Calculated properties

formula & symmetry & case & functional & result \\
\hline
zinc-blende AlP & F-43m & N on P's site, neutral & HSE06 hybrid DFT & N–Al distance to the 4 nearest Al neighbors 2.02 angstrom; longitudinal force constant Φ_L(N–Al) for the 4 Al atoms nearest to N 3.4 eV/Å² \\
AlSb & F-43m & N on Sb's site, neutral & HSE06 hybrid DFT & N–Al distance to the 4 nearest Al neighbors 2.06 angstrom; longitudinal force constant Φ_L(N–Al) for the 4 Al atoms nearest to N 2.4 eV/Å² \\
sapphire (Al2O3) & - & nitrogen atom occupying an oxygen lattice site (N_O), in the q = -1 charge state & r2SCAN meta-GGA & N–Al distance to the 2 nearest Al neighbors 1.82 angstrom; longitudinal force constant Φ_L(N–Al) for the 2 Al atoms nearest to N 13.8 eV/Å²; interatomic distance r(N–Al) to the 3rd through 4th closest Al atoms 1.89 angstrom; N–Al stretching force constant for the 3rd to 4th nearest Al atoms 8.1 eV/Å² \\
wurtzite AlN & P63mc & - & r2SCAN meta-GGA & N–Al distance to the 3 nearest Al neighbors 1.89 angstrom; longitudinal force constant Φ_L(N–Al) for the 3 Al atoms nearest to N 9.0 eV/Å²; distance between N and its 4th closest Al neighbour 1.90 angstrom; N–Al stretching force constant for the 4th nearest Al atom 8.2 eV/Å² \\